Task: estimate the HISS result for HfTiAgCu (P4mm).
Answer: calculated energy band gap 0.00 eV

Q: What does BEEF-vdW give for LaTi2Ni (P4/mmm, No. 123)?
A: The ΔEf is 0.04 eV per atom.